First-principles data

According to HISS, an O vacancy near an interface of the HfO2/SiO2/Si(001) stack (0.1 Å into the amorphous SiO2 from interface 3, the second interface of SiO2 with HfO2, total charge +1, reaction: H in the O vacancy → the vacancy + H on a nearby anion) (remark: one path at one site in one model; not checked against measurements) has a forward energy barrier of 2.30 eV, a reverse activation energy of 0.27 eV and an energy of reaction (final minus initial state) of 2.03 eV.

At the HISS level, a regular Si-O bond near the interface of amorphous SiO2 on amorphous InGaZnO4 (0.1 Å into the amorphous InGaZnO4 from interface 2, total charge 0, reaction: Si-O + H2 → Si-H + H-O) (remark: one path at one site in one model; an end point may not be fully relaxed; more than one step, with one saddle converged; the path dips below its start; not checked against measurements) shows a forward energy barrier of 1.84 eV.